Calculated properties

hydrogenated amorphous silicon carbon nitride (SiCN:H) with 39 at.% H (model composition Si$_{36}$N$_{22}$C$_{28}$H$_{54}$), reaction Si-CH3 + NH3 → Si-NH2 + CH4 of one molecule with one Si-CH3 bond, mean of representative bonds, n = 3; r²SCAN+rVV10 (remark: barely checked against measurements; the glass is a bond-switching model; probably about 0.2 eV too low, to judge by coupled cluster on molecules); E$_{TS}$ (vs. free gas + empty glass) 2.17 eV